Pd6Cu5P (Immm, No. 71); r2SCAN; electrons per atom (filled shells, Pd 4d): 9.4; band centre from the Fermi level (filled shells, Pd 4d): -3.21 eV; electrons per atom (filled shells, Cu 3d): 9.8; band centre from the Fermi level (filled shells, Cu 3d): -2.27 eV; electrons per atom (filled shells, P 3p): 3.4; band centre from the Fermi level (filled shells, P 3p): -5.60 eV
C26H22N4O10Zn2 (P-1, No. 2); r2SCAN+rVV10; electrons per atom (filled shells, N 2p): 3.3; band centre from the valence band top (filled shells, N 2p): -5.40 eV; electrons per atom (filled shells, H 1s): 0.7; band centre from the valence band top (filled shells, H 1s): -5.99 eV; electrons per atom (filled shells, Zn 3d): 9.9; band centre from the valence band top (filled shells, Zn 3d): -4.97 eV
HfTiInN (P-3m1); r2SCAN; electrons per atom (filled shells, Hf 5d): 2.8; band centre from the Fermi level (filled shells, Hf 5d): -3.02 eV; electrons per atom (filled shells, Ti 3d): 2.7; band centre from the Fermi level (filled shells, Ti 3d): -2.48 eV; electrons per atom (filled shells, In 5s): 1.1; band centre from the Fermi level (filled shells, In 5s): -5.92 eV
MgMnSe2 (R-3m); r2SCAN; electrons per atom (filled shells, Mn 3d): 5.3; band centre from the valence band top (filled shells, Mn 3d): -2.97 eV; electrons per atom (filled shells, Se 4p): 5.3; band centre from the valence band top (filled shells, Se 4p): -2.78 eV
Y5ScIn3 (P-62m, No. 189); r2SCAN; electrons per atom (filled shells, Y 4d): 2.0; band centre from the Fermi level (filled shells, Y 4d): -1.44 eV; electrons per atom (filled shells, Sc 3d): 1.7; band centre from the Fermi level (filled shells, Sc 3d): -0.92 eV; electrons per atom (filled shells, In 5s): 1.2; band centre from the Fermi level (filled shells, In 5s): -5.69 eV
La4Cu3Bi8 (P-4m2, No. 115); r2SCAN+rVV10; electrons per atom (filled shells, La 5d): 2.2; electrons per atom (filled shells, La 4f): 0.2; band centre from the Fermi level (filled shells, La 4f): -1.37 eV; electrons per atom (filled shells, Cu 3d): 9.8; band centre from the Fermi level (filled shells, Cu 3d): -3.12 eV; electrons per atom (filled shells, Bi 6s): 1.7
Zr3Ga5 (Cmcm, No. 63); r2SCAN; electrons per atom (filled shells, Zr 4d): 3.2; band centre from the Fermi level (filled shells, Zr 4d): -2.12 eV; electrons per atom (filled shells, Ga 4s): 1.0; band centre from the Fermi level (filled shells, Ga 4s): -6.84 eV; electrons per atom (filled shells, Ga 4p): 2.2; band centre from the Fermi level (filled shells, Ga 4p): -3.37 eV
LaCuAl (P-62m, No. 189); r2SCAN; electrons per atom (filled shells, Al 3p): 2.3; band centre from the Fermi level (filled shells, Al 3p): -2.29 eV
V5Sb(PO4)6 (P1, No. 1); r2SCAN+U; electrons per atom (filled shells, V 3d): 3.0; band centre from the valence band top (filled shells, V 3d): -2.77 eV; electrons per atom (filled shells, Sb 5s): 1.8; band centre from the valence band top (filled shells, Sb 5s): -6.45 eV; electrons per atom (filled shells, Sb 5p): 1.3; band centre from the valence band top (filled shells, Sb 5p): -5.91 eV
SrTe2 (Pnma, No. 62); r2SCAN+rVV10; electrons per atom (filled shells, Te 5s): 1.9; band centre from the valence band top (filled shells, Te 5s): -10.65 eV; electrons per atom (filled shells, Te 5p): 4.7; band centre from the valence band top (filled shells, Te 5p): -2.24 eV
Au4GeP10 (R3m, No. 160); r2SCAN; electrons per atom (filled shells, P 3p): 3.5; band centre from the Fermi level (filled shells, P 3p): -5.08 eV
C5H3CuIN3S (P21/c); r2SCAN+rVV10; electrons per atom (filled shells, H 1s): 0.6; band centre from the valence band top (filled shells, H 1s): -7.41 eV; electrons per atom (filled shells, S 3p): 4.3; band centre from the valence band top (filled shells, S 3p): -4.06 eV; electrons per atom (filled shells, I 5p): 4.8; band centre from the valence band top (filled shells, I 5p): -2.85 eV
KHg2AlSe4 (I222, No. 23); r2SCAN+rVV10; electrons per atom (filled shells, K 3p): 6.0; band centre from the valence band top (filled shells, K 3p): -12.94 eV; electrons per atom (filled shells, Hg 5d): 9.9; band centre from the valence band top (filled shells, Hg 5d): -6.52 eV; electrons per atom (filled shells, Al 3p): 1.7; electrons per atom (filled shells, Se 4p): 4.8
CaPd4Sn6 (I-42m, No. 121); r2SCAN; electrons per atom (filled shells, Pd 4d): 9.4; band centre from the Fermi level (filled shells, Pd 4d): -3.88 eV; electrons per atom (filled shells, Sn 5s): 1.5; band centre from the Fermi level (filled shells, Sn 5s): -7.56 eV; electrons per atom (filled shells, Sn 5p): 2.6; band centre from the Fermi level (filled shells, Sn 5p): -3.24 eV
BaEuAg2S2F2 (P4mm, No. 99); r2SCAN; electrons per atom (filled shells, Eu 4f): 6.8; band centre from the Fermi level (filled shells, Eu 4f): -0.15 eV; electrons per atom (filled shells, S 3p): 5.0; band centre from the Fermi level (filled shells, S 3p): -4.22 eV; electrons per atom (filled shells, F 2p): 5.6; band centre from the Fermi level (filled shells, F 2p): -6.95 eV
Cu3NbTe2Se2 (Cmm2, No. 35); r2SCAN+rVV10; electrons per atom (filled shells, Cu 3d): 9.7; band centre from the valence band top (filled shells, Cu 3d): -2.54 eV; electrons per atom (filled shells, Nb 4d): 4.3; band centre from the valence band top (filled shells, Nb 4d): -3.00 eV; electrons per atom (filled shells, Te 5s): 1.8; band centre from the valence band top (filled shells, Te 5s): -11.38 eV
NbVMoRu (F-43m); r2SCAN; electrons per atom (filled shells, Nb 4d): 4.1; band centre from the Fermi level (filled shells, Nb 4d): -3.17 eV; electrons per atom (filled shells, V 3d): 3.7; band centre from the Fermi level (filled shells, V 3d): -2.36 eV; electrons per atom (filled shells, Mo 4d): 5.4; band centre from the Fermi level (filled shells, Mo 4d): -2.59 eV
La6Ag2Au (P-3m1, No. 164); r2SCAN; electrons per atom (filled shells, Au 5d): 9.6; band centre from the Fermi level (filled shells, Au 5d): -4.69 eV
ScHfZn2 (P4/mmm, No. 123); r2SCAN; electrons per atom (filled shells, Sc 3d): 2.2; band centre from the Fermi level (filled shells, Sc 3d): -1.58 eV; electrons per atom (filled shells, Hf 5d): 3.6; band centre from the Fermi level (filled shells, Hf 5d): -1.82 eV; electrons per atom (filled shells, Zn 3d): 9.9; band centre from the Fermi level (filled shells, Zn 3d): -7.25 eV
Rb2LiAgF6 (Fm-3m, No. 225); r2SCAN; electrons per atom (filled shells, Rb 4p): 6.0; band centre from the valence band top (filled shells, Rb 4p): -7.45 eV; electrons per atom (filled shells, Ag 4d): 8.9; band centre from the valence band top (filled shells, Ag 4d): -3.66 eV; electrons per atom (filled shells, F 2p): 5.7; band centre from the valence band top (filled shells, F 2p): -2.14 eV
TaZn3 (Pm-3m, No. 221); r2SCAN; electrons per atom (filled shells, Ta 5d): 5.1; band centre from the Fermi level (filled shells, Ta 5d): -1.85 eV; electrons per atom (filled shells, Zn 3d): 9.9; band centre from the Fermi level (filled shells, Zn 3d): -7.23 eV
Y3Ni4In7 (C2/m, No. 12); r2SCAN; electrons per atom (filled shells, Y 4d): 2.1; band centre from the Fermi level (filled shells, Y 4d): -2.19 eV; electrons per atom (filled shells, Ni 3d): 8.9; band centre from the Fermi level (filled shells, Ni 3d): -1.61 eV; electrons per atom (filled shells, In 5s): 1.1; band centre from the Fermi level (filled shells, In 5s): -5.99 eV
ZnV2O(PO4)2 (Pnma, No. 62); r2SCAN+U; electrons per atom (filled shells, Zn 3d): 10; band centre from the valence band top (filled shells, Zn 3d): -6.76 eV; electrons per atom (filled shells, V 3d): 3.1; band centre from the valence band top (filled shells, V 3d): -2.37 eV; electrons per atom (filled shells, P 3p): 1.0; band centre from the valence band top (filled shells, P 3p): -7.25 eV
Sc3Ni8Bi (P3m1); r2SCAN; electrons per atom (filled shells, Bi 6p): 3.7; band centre from the Fermi level (filled shells, Bi 6p): -4.50 eV